Relaxed structures from a DFT study of an O vacancy near the interface of nitrided SiO2 on 4H-SiC(11-20)

They can include metastable forms and reference structures, such as a clean host or a free molecule. Learned potentials proposed many of the starting structures, and made any amorphous part.

A periodic cell (C68H4N12O59Si107, charge +1, net moment 1 μB), relaxed in r2SCAN:
250
Lattice="10.6618 0 0 0 10.0772 0 0.2082 1.0451 27.3764" pbc="T T T"
Si 2.626 0.199 0.627
C 2.704 2.154 0.569
Si 0.93 2.896 0.649
Si 9.937 5.399 0.733
Si 6.166 7.826 0.727
C 6.285 9.694 0.72
Si 7.992 0.399 0.767
Si 6.244 2.861 0.771
Si 4.576 5.301 0.79
Si 0.92 7.865 0.77
N 7.836 2.155 0.907
N 6.201 4.615 0.896
N 0.863 4.66 0.858
N 4.6 7.05 0.923
N 9.998 7.151 0.908
N 0.996 9.628 0.858
C 0.03 2.138 2.14
C 7.196 7.176 2.149
C 3.609 9.671 2.144
Si 0.067 0.25 2.185
Si 5.365 0.271 2.219
C 5.339 2.154 2.243
Si 3.575 2.757 2.211
Si 8.899 2.782 2.183
C 3.577 4.651 2.228
C 8.925 4.672 2.151
Si 1.815 5.284 2.21
Si 7.155 5.288 2.204
C 1.865 7.165 2.212
Si 3.632 7.764 2.223
Si 8.97 7.808 2.194
C 8.955 9.707 2.18
Si 2.718 0.225 3.726
C 2.693 2.123 3.734
Si 0.918 2.758 3.729
Si 9.821 5.285 3.742
Si 6.296 7.802 3.739
C 0.938 9.691 3.746
C 6.286 9.694 3.739
Si 8.068 0.251 3.753
C 8.061 2.153 3.757
Si 6.27 2.77 3.766
C 0.936 4.651 3.753
C 6.283 4.664 3.763
Si 4.494 5.279 3.769
C 4.516 7.18 3.772
C 9.829 7.186 3.755
Si 0.955 7.799 3.757
Si 0.067 0.239 5.29
Si 5.401 0.238 5.285
C 0.056 2.133 5.28
C 5.388 2.134 5.294
Si 3.607 2.751 5.281
Si 8.945 2.761 5.294
C 3.612 4.64 5.296
C 8.945 4.649 5.283
Si 1.835 5.273 5.287
Si 7.171 5.282 5.293
C 1.849 7.17 5.285
C 7.182 7.176 5.277
Si 3.627 7.797 5.299
Si 8.956 7.8 5.292
C 3.622 9.685 5.273
C 8.953 9.688 5.287
C 2.732 2.128 6.827
C 8.062 2.131 6.833
Si 0.956 2.753 6.818
Si 6.285 2.756 6.828
C 0.957 4.641 6.825
C 6.289 4.645 6.83
Si 4.512 5.272 6.828
Si 9.846 5.275 6.819
C 4.519 7.168 6.832
C 9.852 7.169 6.822
Si 0.966 7.792 6.822
Si 6.295 7.794 6.818
C 0.964 9.68 6.827
C 6.293 9.682 6.823
Si 2.738 10.312 6.823
Si 8.069 10.315 6.826
C 7.194 7.166 8.35
C 0.075 2.124 8.358
C 5.404 2.127 8.365
Si 3.629 2.75 8.366
Si 8.96 2.749 8.366
C 3.63 4.638 8.365
C 8.961 4.637 8.357
Si 1.855 5.269 8.356
Si 7.187 5.272 8.359
C 1.864 7.163 8.352
Si 3.639 7.789 8.369
Si 8.97 7.789 8.356
C 3.636 9.678 8.365
C 8.969 9.677 8.361
Si 0.083 10.308 8.367
Si 5.412 10.31 8.362
C 2.745 2.12 9.914
C 8.074 2.121 9.91
Si 0.966 2.742 9.894
Si 6.297 2.747 9.896
C 0.97 4.63 9.894
C 6.302 4.636 9.898
Si 4.53 5.267 9.894
Si 9.855 5.261 9.889
C 4.542 7.163 9.909
C 9.872 7.156 9.886
Si 0.989 7.78 9.888
Si 6.318 7.787 9.889
C 0.984 9.669 9.909
C 6.312 9.675 9.897
Si 2.759 10.302 9.912
Si 8.088 10.305 9.899
C 5.419 2.126 11.437
C 10.747 2.113 11.43
Si 3.634 2.747 11.448
C 3.656 4.639 11.435
C 8.96 4.622 11.432
Si 1.874 5.252 11.419
Si 7.186 5.265 11.429
C 1.892 7.156 11.413
C 7.215 7.164 11.419
Si 9.005 7.782 11.419
C 8.985 9.673 11.435
Si 0.104 10.292 11.449
Si 5.44 10.304 11.435
Si 8.96 2.728 11.45
Si 3.671 7.78 11.455
C 3.659 9.674 11.463
Si 9.888 5.262 12.928
C 2.722 2.12 13.033
C 8.062 2.098 13.028
Si 0.944 2.71 12.987
Si 6.296 2.736 12.987
C 0.978 4.609 12.968
C 6.301 4.631 13.01
Si 4.52 5.267 12.993
C 4.597 7.149 13.033
C 9.938 7.149 12.951
Si 1.048 7.765 12.968
Si 6.364 7.772 12.98
C 1.013 9.656 13.036
C 6.347 9.667 12.989
Si 2.775 10.313 13.011
Si 8.118 10.272 12.996
N 10.619 1.998 14.29
N 5.303 2.094 14.304
N 3.539 4.598 14.318
N 2.06 7.081 14.255
N 7.369 7.11 14.281
N 9.064 9.554 14.335
Si 3.705 2.84 14.446
Si 1.921 5.341 14.411
Si 7.283 5.349 14.439
Si 8.988 7.788 14.425
Si 9.033 2.743 14.507
C 9.033 4.639 14.496
Si 3.642 7.788 14.509
C 3.728 9.657 14.512
Si 10.648 10.323 14.46
Si 5.454 10.402 14.454
H 3.211 10.027 15.41
O 0.938 5.113 15.73
O 6.468 9.99 15.692
H 8.468 2.26 15.788
O 6.515 4.876 15.789
O 9.671 7.068 15.751
Si 9.992 5.451 15.858
O 0.554 9.908 15.942
O 3.165 2.479 15.954
O 4.229 7.301 15.963
O 4.218 4.561 17.151
Si 5.801 4.911 17.208
Si 1.355 10.47 17.229
O 9.436 4.916 17.302
Si 6.627 9.811 17.27
Si 3.405 3.193 17.394
Si 4.71 7.481 17.491
O 5.873 6.401 17.818
O 5.354 8.947 17.759
O 6.666 1.193 17.922
O 7.992 9.087 17.928
O 1.986 3.49 18.095
O 0.397 1.364 18.151
O 6.499 3.824 18.183
O 1.803 9.232 18.176
O 4.341 2.299 18.398
O 3.468 7.278 18.521
Si 5.938 2.397 18.687
Si 9.768 4.949 18.864
Si 0.959 2.627 19
O 0.224 6.12 19.073
Si 2.677 8.462 19.28
O 10.348 3.549 19.408
Si 8.135 8.89 19.522
O 8.482 5.39 19.811
O 7.044 7.774 20.005
O 3.794 9.32 20.055
O 6.35 2.244 20.237
O 1.803 2.134 20.276
O 9.376 7.82 20.326
O 8.184 10.274 20.307
Si 0.287 7.022 20.394
O 1.562 7.966 20.379
Si 8.007 6.656 20.672
Si 7.091 1.121 21.13
Si 4.4 9.699 21.504
O 5.968 10.117 21.55
O 0.192 6.107 21.693
Si 2.279 1.826 21.772
O 3.587 0.922 21.936
O 7.583 6.415 22.175
O 7.934 1.894 22.263
O 1.026 1.081 22.481
O 4.191 8.44 22.488
O 2.715 3.155 22.583
O 9.536 4.072 22.661
O 6.87 4.132 23.091
Si 10.586 5.256 23.063
Si 8.221 3.223 23.152
Si 6.752 5.707 23.441
O 5.235 6.278 23.571
O 1.271 4.795 23.796
Si 4.859 7.861 23.842
O 6.316 8.525 24.018
Si 2.252 3.548 24.085
O 9.989 6.312 24.076
Si 0.935 10.988 24.091
O 1.936 9.814 24.529
O 10.075 10.699 24.475
O 1.413 2.321 24.741
O 8.552 2.782 24.669
O 7.541 5.953 24.825
O 7.489 10.528 25.008
O 3.47 3.866 25.083
O 8.775 8.246 25.073
O 3.932 8.269 25.107
Si 8.954 6.651 25.238
Si 7.327 8.943 25.193
Si 8.84 1.301 25.25
Si 2.819 9.264 25.768
Si 3.993 4.034 26.615
O 6.788 8.41 26.604
O 3.399 10.544 26.63
O 9.452 6.122 26.665
O 9.137 1.254 26.82
O 5.551 3.506 26.81
H 0.397 3.648 26.783
O 4.09 5.66 26.848
O 1.835 8.439 26.75
H 5.957 11.098 27.209

A periodic cell (C68H4N12O59Si107, charge +2), relaxed in HSE06:
250
Lattice="10.6618 0 0 0 10.0772 0 0.2082 1.0451 27.3764" pbc="T T T"
C 2.701 2.149 0.592
Si 2.624 0.196 0.659
Si 0.929 2.891 0.676
C 6.282 9.692 0.743
Si 7.986 0.4 0.784
Si 6.235 2.854 0.796
Si 4.576 5.292 0.815
Si 9.944 5.396 0.752
Si 6.168 7.824 0.753
Si 0.92 7.863 0.792
N 7.826 2.151 0.932
N 6.196 4.606 0.919
N 0.863 4.652 0.882
N 4.606 7.04 0.943
N 10.003 7.145 0.932
N 0.997 9.623 0.883
Si 0.065 0.243 2.204
Si 5.362 0.264 2.239
C 0.024 2.13 2.158
Si 3.571 2.749 2.229
Si 8.893 2.774 2.201
C 3.574 4.641 2.248
C 8.923 4.665 2.162
Si 1.813 5.276 2.229
Si 7.153 5.279 2.221
C 1.868 7.156 2.226
C 7.198 7.167 2.168
Si 3.635 7.754 2.24
Si 8.971 7.799 2.212
C 3.609 9.662 2.165
C 8.954 9.7 2.191
C 5.332 2.145 2.264
Si 2.714 0.213 3.74
C 2.686 2.111 3.748
Si 0.913 2.747 3.742
Si 8.064 0.241 3.763
C 8.056 2.142 3.771
Si 6.266 2.76 3.78
C 0.932 4.64 3.767
C 6.28 4.652 3.778
Si 4.493 5.268 3.783
Si 9.819 5.275 3.752
C 4.517 7.168 3.787
C 9.83 7.175 3.768
Si 0.954 7.788 3.767
Si 6.296 7.79 3.752
C 0.936 9.68 3.76
C 6.284 9.682 3.754
Si 0.062 0.227 5.297
Si 5.397 0.225 5.293
C 0.05 2.12 5.29
C 5.382 2.12 5.306
Si 3.602 2.738 5.289
Si 8.94 2.748 5.303
C 3.608 4.626 5.307
C 8.941 4.636 5.291
Si 1.833 5.26 5.295
Si 7.169 5.269 5.303
C 1.849 7.156 5.294
C 7.182 7.162 5.288
Si 3.625 7.784 5.306
Si 8.954 7.787 5.3
C 3.619 9.672 5.284
C 8.949 9.675 5.296
C 2.725 2.112 6.834
C 8.055 2.116 6.84
Si 0.95 2.738 6.821
Si 6.279 2.74 6.833
C 0.952 4.625 6.832
C 6.283 4.629 6.838
Si 4.508 5.256 6.833
Si 9.842 5.26 6.821
C 4.518 7.152 6.838
C 9.85 7.153 6.828
Si 0.963 7.777 6.823
Si 6.292 7.779 6.821
C 0.96 9.664 6.832
C 6.289 9.666 6.83
Si 2.733 10.297 6.825
Si 8.063 10.3 6.828
C 0.066 2.106 8.36
C 5.396 2.109 8.37
Si 3.622 2.732 8.366
Si 8.953 2.732 8.365
C 3.624 4.62 8.37
C 8.955 4.619 8.36
Si 1.85 5.252 8.354
Si 7.182 5.255 8.36
C 1.862 7.144 8.352
C 7.192 7.148 8.352
Si 3.635 7.771 8.366
Si 8.966 7.771 8.353
C 3.632 9.66 8.367
C 8.964 9.66 8.363
Si 0.076 10.291 8.362
Si 5.406 10.293 8.36
C 2.736 2.1 9.917
C 8.063 2.101 9.91
Si 0.958 2.723 9.885
Si 6.289 2.728 9.894
C 0.963 4.611 9.893
C 6.295 4.616 9.901
Si 4.524 5.247 9.892
Si 9.849 5.242 9.882
C 4.54 7.142 9.906
C 9.869 7.137 9.883
Si 0.984 7.759 9.878
Si 6.313 7.767 9.881
C 0.98 9.648 9.904
C 6.306 9.655 9.896
Si 2.754 10.282 9.903
Si 8.08 10.287 9.891
C 5.409 2.105 11.44
C 10.734 2.092 11.423
Si 3.626 2.725 11.443
Si 8.947 2.709 11.441
C 3.648 4.614 11.436
C 8.95 4.602 11.429
Si 1.869 5.23 11.407
Si 7.177 5.244 11.425
C 1.891 7.133 11.403
C 7.212 7.142 11.413
Si 3.669 7.754 11.44
Si 8.998 7.761 11.405
C 8.978 9.653 11.433
Si 0.095 10.272 11.425
Si 5.434 10.284 11.425
C 3.655 9.65 11.455
Si 9.882 5.242 12.911
C 9.937 7.128 12.937
Si 1.047 7.734 12.946
C 2.705 2.091 13.029
C 8.047 2.078 13.028
Si 0.935 2.693 12.962
Si 6.277 2.715 12.986
C 0.968 4.588 12.958
C 6.291 4.609 13.016
Si 4.508 5.233 12.991
C 4.595 7.118 13.019
Si 6.361 7.748 12.963
C 1.014 9.628 13.016
C 6.34 9.645 12.982
Si 2.774 10.288 12.988
Si 8.106 10.255 12.98
N 2.057 7.056 14.241
N 10.609 1.977 14.274
N 5.276 2.071 14.31
N 3.519 4.553 14.323
N 7.372 7.096 14.265
N 9.068 9.536 14.332
Si 3.672 2.796 14.449
Si 1.911 5.316 14.394
Si 7.284 5.339 14.425
Si 8.988 7.762 14.397
Si 10.626 10.318 14.37
Si 5.445 10.382 14.437
Si 9.021 2.731 14.49
C 9.031 4.625 14.486
Si 3.64 7.76 14.473
C 3.722 9.629 14.493
H 3.207 9.985 15.39
O 0.931 5.101 15.719
O 9.677 7.065 15.735
O 6.465 9.99 15.682
H 8.481 2.251 15.783
O 6.551 4.902 15.806
Si 9.99 5.446 15.838
O 4.242 7.28 15.925
O 0.62 9.936 15.902
O 3.102 2.394 15.983
O 4.231 4.53 17.081
Si 5.803 4.908 17.199
O 9.444 4.938 17.299
Si 6.619 9.816 17.254
Si 1.078 10.391 17.3
Si 3.421 3.188 17.374
Si 4.693 7.481 17.446
O 5.354 8.933 17.732
O 5.807 6.383 17.846
O 6.646 1.192 17.915
O 7.99 9.112 17.932
O 0.409 1.488 18.086
O 2.021 3.515 18.106
O 2.138 9.583 18.101
O 6.481 3.822 18.186
O 4.331 2.292 18.387
O 3.385 7.348 18.421
Si 5.928 2.395 18.688
Si 9.759 5.007 18.856
Si 0.987 2.727 19.04
O 0.211 6.175 19.07
Si 2.747 8.553 19.254
O 10.361 3.612 19.408
Si 8.098 8.918 19.531
O 8.478 5.434 19.802
O 7.018 7.796 20.001
O 3.896 9.251 20.095
O 6.324 2.243 20.235
O 1.451 8.169 20.169
O 1.766 2.125 20.285
O 9.345 7.862 20.31
O 8.17 10.306 20.299
Si 0.267 7.112 20.366
Si 7.985 6.687 20.672
Si 7.104 1.165 21.148
Si 4.448 9.706 21.554
O 6.001 10.161 21.617
O 0.263 6.239 21.69
Si 2.28 1.828 21.79
O 3.588 0.924 21.867
O 7.99 1.972 22.212
O 7.58 6.455 22.171
O 1.041 1.072 22.493
O 4.212 8.466 22.538
O 2.738 3.149 22.584
O 9.571 4.168 22.645
Si 8.273 3.283 23.138
O 6.91 4.17 23.084
Si 10.635 5.343 23.051
Si 6.776 5.738 23.456
O 5.258 6.298 23.598
O 1.33 4.847 23.733
Si 4.873 7.873 23.895
Si 0.943 0.935 24.113
Si 2.267 3.58 24.08
O 10.048 6.377 24.086
O 6.325 8.539 24.057
O 10.09 10.712 24.495
O 8.602 2.8 24.635
O 1.962 9.861 24.554
O 1.39 2.374 24.714
O 7.597 5.976 24.813
O 7.504 10.551 25
O 3.467 3.873 25.1
O 3.927 8.28 25.137
O 8.79 8.275 25.093
Si 8.997 6.686 25.248
Si 7.344 8.969 25.222
Si 8.851 1.325 25.254
Si 2.819 9.279 25.799
Si 3.99 4.032 26.64
O 6.806 8.434 26.627
O 9.483 6.138 26.666
O 3.401 10.549 26.663
O 9.12 1.283 26.824
O 5.544 3.502 26.833
H 0.401 3.644 26.806
O 1.822 8.454 26.76
O 4.088 5.654 26.874
H 5.95 11.092 27.234

A periodic cell (C68H4N12O59Si107, charge +1, net moment 1 μB), relaxed in HSE06:
250
Lattice="10.6618 0 0 0 10.0772 0 0.2082 1.0451 27.3764" pbc="T T T"
Si 2.624 0.16 0.621
C 2.715 2.12 0.585
Si 0.941 2.872 0.662
Si 9.944 5.379 0.7
Si 6.188 7.804 0.73
C 6.295 9.677 0.722
Si 8.004 0.39 0.755
Si 6.257 2.841 0.805
Si 4.584 5.273 0.802
Si 0.931 7.831 0.797
N 7.842 2.138 0.931
N 0.866 4.633 0.87
N 6.205 4.592 0.918
N 4.62 7.023 0.928
N 10.008 7.126 0.921
N 0.998 9.593 0.873
C 8.928 4.656 2.136
C 3.613 9.646 2.141
Si 0.069 0.227 2.19
Si 5.369 0.251 2.218
C 0.033 2.116 2.15
Si 3.575 2.733 2.22
Si 8.904 2.765 2.193
C 3.575 4.629 2.237
Si 1.812 5.261 2.219
Si 7.158 5.272 2.214
C 1.872 7.141 2.238
C 7.202 7.159 2.164
Si 3.642 7.739 2.225
Si 8.976 7.787 2.198
C 8.957 9.688 2.174
C 5.338 2.133 2.263
Si 2.714 0.207 3.721
Si 8.064 0.238 3.746
C 2.686 2.105 3.74
Si 0.912 2.74 3.734
Si 9.817 5.272 3.735
Si 6.295 7.787 3.742
C 6.282 9.679 3.741
C 8.057 2.139 3.763
Si 6.266 2.756 3.775
C 0.929 4.633 3.76
C 6.28 4.649 3.771
Si 4.49 5.263 3.773
C 4.516 7.163 3.779
C 9.828 7.172 3.762
Si 0.954 7.782 3.766
C 0.934 9.675 3.753
Si 0.056 0.229 5.29
Si 5.39 0.229 5.279
C 0.044 2.122 5.285
C 5.376 2.123 5.298
Si 3.595 2.74 5.281
Si 8.935 2.751 5.296
C 3.6 4.63 5.299
C 8.935 4.641 5.281
Si 1.824 5.263 5.291
Si 7.162 5.273 5.296
C 1.841 7.159 5.296
C 7.174 7.166 5.283
Si 3.618 7.786 5.298
Si 8.947 7.79 5.292
C 3.611 9.675 5.272
C 8.942 9.678 5.286
C 2.712 2.122 6.825
C 8.044 2.127 6.833
Si 0.938 2.747 6.818
Si 6.267 2.751 6.825
C 0.939 4.635 6.828
C 6.272 4.64 6.831
Si 4.495 5.267 6.827
Si 9.829 5.271 6.817
C 4.504 7.163 6.834
C 9.836 7.164 6.825
Si 0.95 7.787 6.823
Si 6.279 7.789 6.814
C 0.946 9.675 6.831
C 6.276 9.677 6.818
Si 2.72 10.307 6.815
Si 8.052 10.31 6.82
C 7.173 7.165 8.347
Si 5.386 10.311 8.346
C 5.378 2.127 8.357
C 10.711 2.123 8.359
Si 3.603 2.75 8.36
Si 8.936 2.749 8.364
C 3.606 4.638 8.363
C 8.938 4.637 8.358
Si 1.831 5.269 8.355
Si 7.165 5.273 8.356
C 1.842 7.163 8.355
Si 3.616 7.789 8.362
Si 8.947 7.788 8.352
C 3.61 9.679 8.359
C 8.944 9.677 8.358
Si 10.719 10.308 8.366
C 2.711 2.126 9.909
C 8.042 2.127 9.906
Si 0.933 2.745 9.892
Si 6.266 2.755 9.882
C 0.939 4.634 9.893
C 6.274 4.643 9.895
Si 4.501 5.273 9.888
Si 9.826 5.266 9.89
C 4.514 7.169 9.902
C 9.844 7.161 9.884
Si 0.959 7.785 9.883
Si 6.289 7.792 9.876
C 0.95 9.674 9.917
C 6.28 9.68 9.878
Si 2.725 10.308 9.899
Si 8.056 10.31 9.889
C 5.382 2.139 11.416
C 10.704 2.12 11.43
Si 8.92 2.739 11.447
Si 3.595 2.758 11.44
C 3.62 4.649 11.428
C 8.925 4.632 11.438
Si 1.836 5.259 11.415
Si 7.153 5.278 11.424
C 1.857 7.166 11.408
C 7.184 7.174 11.407
Si 3.636 7.79 11.438
Si 8.97 7.79 11.41
C 3.615 9.687 11.447
C 8.944 9.683 11.432
Si 5.4 10.316 11.402
Si 10.72 10.302 11.454
Si 9.845 5.276 12.939
C 9.899 7.162 12.943
C 6.298 9.685 12.947
C 2.667 2.137 13.022
C 8.019 2.12 13.028
Si 0.895 2.718 12.984
Si 6.251 2.764 12.962
C 0.932 4.619 12.965
C 6.267 4.653 13.005
Si 4.482 5.281 12.981
C 4.562 7.164 13.011
Si 1.008 7.776 12.956
Si 6.326 7.788 12.957
Si 2.716 10.332 12.983
Si 8.07 10.293 12.984
C 0.961 9.668 13.062
N 5.228 2.135 14.247
N 2.027 7.101 14.233
N 10.573 1.999 14.302
N 3.493 4.616 14.302
N 7.331 7.133 14.26
N 9.011 9.57 14.33
Si 3.644 2.864 14.439
Si 1.886 5.365 14.39
Si 7.239 5.377 14.444
Si 8.943 7.803 14.405
Si 5.357 10.454 14.356
Si 8.99 2.764 14.512
C 8.997 4.666 14.534
Si 3.601 7.819 14.465
C 3.659 9.685 14.467
Si 10.581 10.335 14.487
H 3.147 10.05 15.365
O 6.356 10.121 15.589
O 0.92 5.157 15.712
O 9.647 7.116 15.734
H 8.429 2.269 15.789
O 6.441 4.95 15.789
Si 9.984 5.503 15.889
O 4.201 7.369 15.916
O 3.141 2.496 15.969
O 0.419 9.918 16.062
O 4.131 4.655 17.128
Si 5.715 5.029 17.204
Si 6.47 10.017 17.155
Si 3.334 3.278 17.383
O 9.552 5.077 17.396
Si 4.667 7.602 17.435
O 7.924 9.399 17.583
Si 0.513 10.035 17.64
O 5.281 9.077 17.692
O 6.48 1.38 17.828
O 5.812 6.524 17.793
O 1.887 3.475 18.056
O 0.294 1.403 18.232
O 6.401 3.974 18.207
O 3.417 7.394 18.439
O 1.653 9.25 18.402
O 4.235 2.448 18.456
Si 5.833 2.554 18.7
Si 9.867 5.036 18.97
Si 0.927 2.666 19.061
Si 8.469 9.358 19.084
O 0.434 6.039 19.329
O 10.306 3.551 19.437
Si 2.689 8.444 19.404
O 7.938 8.039 19.794
O 8.614 5.512 19.888
O 8.272 10.643 20.009
O 3.819 9.378 20.055
O 6.289 2.369 20.223
O 1.787 2.165 20.313
O 1.835 7.784 20.594
Si 0.659 6.709 20.793
Si 8.445 6.853 20.79
Si 7.147 1.252 21.007
O 9.914 7.399 21.226
O 6.095 10.152 21.38
Si 4.505 9.803 21.464
Si 2.328 1.85 21.797
O 3.736 1.077 21.855
O 0.977 5.615 21.927
O 7.456 6.633 22.024
O 7.972 1.973 22.181
O 1.168 0.961 22.494
O 4.287 8.6 22.506
O 2.616 3.182 22.662
O 9.632 4.086 22.701
O 6.959 4.246 22.954
Si 8.26 3.287 23.103
Si 10.796 5.113 23.224
Si 6.812 5.824 23.302
O 5.279 6.34 23.529
Si 4.912 7.911 23.833
O 10.148 6.357 23.986
O 6.366 8.553 24.054
Si 0.986 10.844 24.095
Si 2.298 3.389 24.239
O 1.165 4.522 24.298
O 10.089 10.771 24.423
O 8.501 2.797 24.624
O 1.842 9.576 24.557
O 7.666 6.008 24.668
O 1.639 2.046 24.836
O 8.858 8.269 25.046
O 7.527 10.525 25.032
O 3.586 3.745 25.117
Si 9.075 6.674 25.137
O 3.967 8.248 25.106
Si 8.852 1.34 25.225
Si 7.4 8.938 25.211
Si 2.815 9.176 25.787
O 9.523 6.137 26.591
O 6.88 8.396 26.628
O 3.368 10.489 26.622
Si 4.037 3.986 26.651
O 9.15 1.304 26.799
H 0.409 3.606 26.803
O 1.881 8.358 26.817
O 5.586 3.465 26.852
O 4.109 5.612 26.868
H 5.965 11.073 27.209

A periodic cell (C68H4N12O59Si107), relaxed in HSE06:
250
Lattice="10.6618 0 0 0 10.0772 0 0.2082 1.0451 27.3764" pbc="T T T"
Si 2.63 0.154 0.607
C 2.719 2.119 0.582
Si 8.013 0.4 0.733
Si 0.945 2.871 0.657
Si 9.941 5.378 0.686
Si 6.199 7.805 0.721
C 6.302 9.68 0.713
Si 6.26 2.845 0.807
Si 4.588 5.275 0.801
Si 0.941 7.827 0.787
N 7.844 2.144 0.933
N 0.865 4.632 0.866
N 6.207 4.594 0.92
N 4.629 7.025 0.925
N 10.014 7.124 0.913
N 1.004 9.589 0.867
C 0.036 2.117 2.147
C 8.93 4.659 2.133
C 3.617 9.647 2.136
Si 0.074 0.227 2.182
Si 5.374 0.252 2.21
Si 3.576 2.732 2.217
Si 8.906 2.768 2.192
C 3.575 4.63 2.235
Si 1.811 5.262 2.215
Si 7.161 5.275 2.213
C 1.875 7.141 2.236
C 7.206 7.162 2.162
Si 3.647 7.741 2.22
Si 8.981 7.788 2.19
C 8.961 9.691 2.16
C 5.34 2.135 2.263
Si 2.715 0.208 3.717
Si 8.066 0.239 3.738
C 2.687 2.107 3.738
Si 0.912 2.741 3.733
Si 9.817 5.274 3.732
Si 6.297 7.789 3.739
C 6.284 9.681 3.736
C 8.058 2.142 3.762
Si 6.266 2.757 3.774
C 0.929 4.634 3.758
C 6.28 4.651 3.771
Si 4.489 5.265 3.772
C 4.516 7.165 3.777
C 9.829 7.175 3.758
Si 0.955 7.784 3.764
C 0.935 9.677 3.75
Si 0.055 0.231 5.29
Si 5.389 0.231 5.277
C 0.043 2.124 5.284
C 5.374 2.125 5.296
Si 3.593 2.741 5.282
Si 8.933 2.753 5.297
C 3.598 4.632 5.298
C 8.934 4.643 5.279
Si 1.822 5.264 5.292
Si 7.16 5.275 5.298
C 1.839 7.162 5.296
C 7.173 7.169 5.282
Si 3.616 7.788 5.297
Si 8.946 7.792 5.291
C 3.61 9.677 5.27
C 8.941 9.68 5.281
C 2.709 2.125 6.825
C 8.041 2.13 6.832
Si 0.933 2.748 6.822
Si 6.264 2.753 6.827
C 0.936 4.638 6.828
C 6.268 4.643 6.831
Si 4.491 5.269 6.83
Si 9.825 5.273 6.82
C 4.5 7.165 6.833
C 9.832 7.167 6.825
Si 0.946 7.789 6.826
Si 6.276 7.792 6.816
C 0.942 9.678 6.833
C 6.272 9.68 6.815
Si 2.716 10.309 6.817
Si 8.049 10.312 6.82
C 7.167 7.168 8.346
Si 5.381 10.314 8.349
C 5.372 2.13 8.356
C 10.706 2.126 8.361
Si 3.597 2.752 8.366
Si 8.93 2.751 8.369
C 3.6 4.641 8.363
C 8.933 4.64 8.359
Si 1.824 5.271 8.361
Si 7.159 5.275 8.361
C 1.835 7.166 8.357
Si 3.61 7.792 8.366
Si 8.942 7.79 8.355
C 3.604 9.682 8.36
C 8.938 9.68 8.358
Si 10.714 10.31 8.375
C 2.704 2.129 9.91
C 8.035 2.13 9.907
Si 0.925 2.746 9.903
Si 6.259 2.757 9.887
C 0.932 4.636 9.895
C 6.267 4.646 9.895
Si 4.493 5.276 9.894
Si 9.818 5.269 9.897
C 4.506 7.172 9.903
C 9.836 7.164 9.886
Si 0.951 7.788 9.891
Si 6.282 7.795 9.88
C 0.94 9.678 9.927
C 6.272 9.683 9.877
Si 2.716 10.31 9.907
Si 8.049 10.313 9.895
C 5.372 2.143 11.415
C 10.695 2.122 11.438
Si 3.584 2.76 11.45
C 8.917 4.635 11.441
C 3.612 4.653 11.428
Si 1.826 5.262 11.424
Si 7.145 5.281 11.431
C 1.846 7.17 11.412
C 7.175 7.177 11.405
Si 3.626 7.794 11.445
Si 8.962 7.794 11.418
C 8.934 9.685 11.434
Si 5.389 10.319 11.406
Si 8.912 2.74 11.457
C 3.602 9.691 11.451
Si 10.71 10.302 11.483
C 9.889 7.165 12.946
C 6.286 9.69 12.94
C 2.656 2.141 13.028
C 8.011 2.123 13.03
Si 0.879 2.713 13.005
Si 6.243 2.766 12.967
C 0.922 4.619 12.968
C 6.26 4.657 13.005
Si 4.475 5.286 12.985
Si 9.837 5.28 12.951
C 4.552 7.169 13.008
Si 0.995 7.786 12.969
Si 6.316 7.795 12.959
Si 2.695 10.335 12.998
Si 8.062 10.294 12.997
C 0.939 9.674 13.095
N 5.215 2.138 14.24
N 2.02 7.101 14.228
N 7.323 7.137 14.25
N 10.561 1.999 14.318
N 3.485 4.622 14.295
N 8.992 9.572 14.329
Si 1.879 5.369 14.393
Si 7.232 5.385 14.45
Si 8.93 7.813 14.414
Si 5.34 10.454 14.358
Si 8.982 2.765 14.524
Si 3.636 2.87 14.45
C 8.988 4.669 14.541
Si 3.591 7.825 14.471
C 3.642 9.69 14.468
Si 10.567 10.327 14.591
H 3.133 10.047 15.373
O 6.33 10.103 15.572
O 0.914 5.16 15.708
O 9.636 7.113 15.729
H 8.402 2.27 15.79
O 6.43 4.98 15.79
Si 9.98 5.507 15.902
O 4.197 7.368 15.908
O 3.139 2.52 15.975
O 0.31 9.919 16.151
O 4.13 4.681 17.113
Si 6.45 10.021 17.15
Si 5.705 5.069 17.211
Si 3.332 3.307 17.394
O 9.576 5.088 17.411
Si 4.635 7.638 17.438
O 7.865 9.38 17.527
O 6.458 1.425 17.74
O 5.213 9.125 17.667
O 5.791 6.566 17.794
Si 0.243 9.949 17.811
O 1.903 3.542 18.076
O 0.376 1.429 18.21
O 6.403 4.013 18.201
O 3.381 7.42 18.422
O 4.243 2.485 18.459
O 1.553 9.232 18.458
Si 5.849 2.574 18.665
Si 8.751 9.422 18.885
Si 0.949 2.666 19.044
Si 9.9 5.043 18.989
O 10.33 3.559 19.449
O 0.474 6.039 19.353
Si 2.64 8.474 19.388
O 8.221 8.107 19.69
O 8.65 5.535 19.897
O 8.339 10.661 19.884
O 3.799 9.401 20.029
O 6.334 2.36 20.171
O 1.823 2.206 20.315
O 1.903 7.757 20.636
Si 8.532 6.928 20.738
Si 0.725 6.688 20.822
Si 7.228 1.219 20.887
O 9.993 7.347 21.319
O 6.144 10.139 21.289
Si 4.55 9.823 21.399
O 3.799 1.102 21.827
Si 2.382 1.858 21.773
O 1.062 5.58 21.947
O 7.484 6.724 21.95
O 8.009 1.963 22.102
O 1.229 0.96 22.485
O 4.332 8.642 22.478
O 2.662 3.176 22.668
O 9.679 4.072 22.68
O 7.017 4.287 22.846
Si 8.283 3.281 23.016
Si 0.177 5.092 23.214
Si 6.863 5.865 23.202
O 5.322 6.362 23.465
Si 4.94 7.926 23.788
O 10.205 6.336 24
O 6.388 8.56 24.058
Si 1.015 10.842 24.076
Si 2.327 3.371 24.235
O 1.177 4.482 24.315
O 10.113 10.8 24.406
O 8.475 2.795 24.556
O 7.697 6.021 24.595
O 1.831 9.554 24.562
O 1.691 2.019 24.842
O 8.888 8.263 25.045
O 7.553 10.518 25.037
O 3.609 3.744 25.119
Si 9.098 6.662 25.108
O 3.983 8.244 25.072
Si 8.861 1.362 25.188
Si 7.43 8.931 25.206
Si 2.83 9.161 25.768
Si 4.046 3.988 26.648
O 9.511 6.131 26.584
O 6.907 8.393 26.63
O 3.378 10.474 26.617
O 9.154 1.352 26.772
H 0.412 3.602 26.8
O 1.907 8.347 26.819
O 5.593 3.466 26.857
O 4.114 5.613 26.869
H 5.97 11.071 27.2
